First-principles data

ωB97M-V/SMD//B3LYP-D4 with no outer waters predicts that [NbOF2(OH)(H2O)2] in aqueous solution (distorted octahedral structure, 2S + 1 = 1) has a Wiberg bond order of the Nb–F bond of 0.64, a Wiberg bond index between niobium and the oxo oxygen of 1.84, a Wiberg index for the niobium–hydroxide bond of 0.92, a minimum Nb–water Wiberg bond order of 0.18 and a max. WBI(Nb–OH2) of 0.28.